| Crystal | Functional | Interface energy [J/m²] |
|---|---|---|
| RhAs on GaN(0001) | r²SCAN | 1.16 |
| MoNi4/zinc oxide (0001) contact | r²SCAN | 2.08 |